First-principles data

crystal & system & functional & remark & calculated smallest direct gap [eV] \\
\hline
Sb2SeTe2 & 2D form, two layers, parallel, Te over Se & HSE06@PBE & - & 0.741 \\
In2SeS & sheet, two layers, parallel, Se over S & HSE06@PBE & - & 2.071 \\
WSeTe & 2D form, two layers, parallel, Se over W & HSE06@PBE & - & 1.497 \\
MoSTe & 2D form, two layers, turned 180°, S over Mo & PBE+D3(BJ) & doubtful: the gap is so narrow that the bands may be crossed or inverted & 0.445 \\
germanium monoselenide & 2D form, two layers, parallel, Ge over Ge & HSE06@PBE & - & 2.365 \\
InGaSTe & 2D form, two layers, turned 180°, S over a hollow & r2SCAN+D3(BJ)-ATM & - & 1.414 \\
tungsten disulphide & 2D form, two layers, parallel, S over S & LDA (VWN) & - & 1.891 \\
InSbTe3 & 2D form & PBE+D3 & - & 1.034 \\
indium monosulfide & 2D form, two layers, turned 180°, S over a hollow & revPBE & - & 1.434 \\
Sb2Se2Te & sheet, two layers, turned 180°, Se over Te & DFT-HSE06 & - & 0.749 \\
GaSe & sheet, two layers, parallel, Se over Se & DFT (LDA) & - & 1.553 \\
BiAsSe2Te & 2D form, two layers, turned 180°, Te over Se & PBE+D3(BJ) & - & 0.730 \\